Computed values

Crystal	System	Theory	Remark	Result
bare Ru(0001) versus 4H-SiC(0001), with one OH on each top Si atom	initial uptake of tricarbonyl(trimethylenemethane)ruthenium after the inhibitor aniline (100 Pa; a layer with a one-molecule gap in each cell wherever it stays), p_precursor = 10 Pa	transition-state theory on rev-vdW-DF2//r2SCAN+rVV10 (no better than guessing on published processes)	this method missed its lab check on sticking probabilities; first steps on ideal surfaces, not a film's selectivity; this approach missed its lab check on selectivity; uptake on Ru(0001) may be too high; uptake on hydroxylated SiC may be too high	log₁₀ of the uptake-rate ratio of Ru(0001) to hydroxylated SiC at 150 °C 22.6; log₁₀ of the uptake-rate ratio of Ru(0001) to hydroxylated SiC at 250 °C 19.0; log₁₀ of the uptake-rate ratio of Ru(0001) to hydroxylated SiC at 350 °C 16.5
amorphous InGaZnO4 of low density (4.75 g/cm³)	In atom (neighbours O at 2.04, 2.13, 2.18, 2.29 and 2.34 Å; H at 1.97 Å; nearest metal Ga at 3.04 Å; 1.97 Å from the defect) at an O vacancy holding one H (charge 0; as H on metal; the missing O was bonded to 2 In and 1 Zn; nearest metals Zn at 1.7 Å, In at 2.3 Å, In at 2.4 Å, Ga at 3.2 Å and Ga at 3.7 Å)	HSE06 on r2SCAN geometries	a learned potential made the glass; this form is never the stable one in HSE06	spin-up minus spin-down s-electron count in the atomic PAW sphere 0.011 electrons; p component of the local spin magnetization in the PAW sphere 0.011 electrons; nd↑ − nd↓ in the atom's PAW sphere 0.005 electrons